Calculated properties

When the Sr + Ag system (two neutral atoms in free space) (zero of energy at infinitely separated atoms, lowest electronic state obtained) is calculated with scalar-relativistic CCSD(T) (remark: not checked against measurements), the interaction energy (0.45 Å apart) is 3604.4 eV, the interaction energy (0.5 Å apart) is 2608.7 eV, the interaction energy (0.6 Å apart) is 1483.7 eV, the interaction energy (0.7 Å apart) is 895.0 eV, the interaction energy (0.8 Å apart) is 542.7 eV and the interaction energy (0.9 Å apart) is 328.0 eV.

We ran scalar-relativistic Hartree-Fock on the Fe + Cs system (two neutral atoms in free space) (zero of energy at infinitely separated atoms, lowest electronic state obtained) (remark: not checked against measurements) and found that its interaction energy (1.3 Å apart) is 50.54 eV, its interaction energy (1.4 Å apart) is 35.77 eV, its interaction energy (1.5 Å apart) is 25.48 eV, its interaction energy (1.6 Å apart) is 18.62 eV, its interaction energy (1.8 Å apart) is 10.54 eV and its interaction energy (2 Å apart) is 6.565 eV.

We ran scalar-relativistic ωB97M-V on the Sc + Sn system (two neutral atoms in free space) (zero of energy at infinitely separated atoms, lowest electronic state obtained) (remark: not checked against measurements) and found that its interaction energy (0.25 Å apart) is 10770.1 eV, its interaction energy (0.3 Å apart) is 7031.9 eV, its interaction energy (0.35 Å apart) is 4738.9 eV, its interaction energy (0.4 Å apart) is 3324.8 eV, its interaction energy (0.45 Å apart) is 2410.6 eV and its interaction energy (0.5 Å apart) is 1799.9 eV.

We ran scalar-relativistic r²SCAN on the Be + Cs system (two neutral atoms in free space) (zero of energy at infinitely separated atoms, lowest electronic state obtained) (remark: not checked against measurements) and found that its interaction energy (2.6 Å apart) is 0.372 eV, its interaction energy (2.8 Å apart) is 0.093 eV, its interaction energy (3 Å apart) is -0.038 eV and its interaction energy (3.25 Å apart) is -0.235 eV.